DFT results

Within r2SCAN+rVV10, the reaction BH3(g) → BH2* + H* (dissociative adsorption; BH2 goes to the C atom and H to the Si atom) at the two atoms of one dimer (bare Si and bare C) on 2×1-reconstructed clean Si(001) (2.36 nm² supercell) is found to have a length of the new B-C bond in the product of 1.56 Å and a length of the new H-Si bond in the product of 1.51 Å.